| formula | theory | valence offset (film less substrate) [eV] | conduction offset (film less substrate) [eV] |
|---|---|---|---|
| cubic GaSb(110) on tetragonal ZnF2(110) | r²SCAN+rVV10 with HSE06 band edges | 4.97 | -0.574 |
| cubic KZnF3(110) on rhombohedral RbLuS2(10-14) | r²SCAN+rVV10 with HSE06 band edges | -4.21 | -1.07 |
| hexagonal LiO(10-12) on rhombohedral CuRhO2(01-12) | r²SCAN+rVV10 with HSE06 band edges | -0.425 | 1.65 |
| trigonal Ge2Sb2Te5(0001) on hexagonal MoS2(0001) | r²SCAN+rVV10 with HSE06 band edges | 0.944 | -0.170 |